formula & space group & theory & remark & result \\
\hline
cubic HfOSe & P213 & r2SCAN & - & electron polaron coupling constant α 1.18; electron polaron binding energy 56 meV; electron polaron mass 1.0 m0; Frohlich coupling strength for holes 1.17; polaron binding energy for holes 56 meV; effective mass of the hole polaron 1.3 m0 \\
trigonal Al2Rb2Sb2O7 & P-3m1 & r2SCAN & without LO-TO splitting & highest Γ-point phonon frequency 1009 cm^-1 \\
cubic Hf3N4 & Fd-3m & r2SCAN & - & mean on-site interatomic force constant (IFC) for Hf 310 N/m; mean on-site interatomic force constant (IFC) for N 233 N/m \\
tetragonal PtK2Cl4 & P4/mmm & r²SCAN+rVV10 & - & square root of the per-axis mean-square displacement (MSD) of K at 0 K 0.066 Å; square root of the per-axis mean-square displacement (MSD) of Pt at 0 K 0.039 Å; square root of the per-axis mean-square displacement (MSD) of Cl at 0 K 0.061 Å \\